First-principles data

According to r2SCAN meta-GGA, a Ga atom (bonded to 4 O at 1.80 to 1.88 Å) (the higher in coupling of 2 such) in low-density amorphous structure of InGaZnO4 at 4.75 grams per cubic centimetre (no defects, quench #4) (remark: such values missed their lab check; a learned potential made the glass) has a ⁷¹Ga QCC (C_Q) of -15.9 MHz and an EFG asymmetry parameter η of 0.72.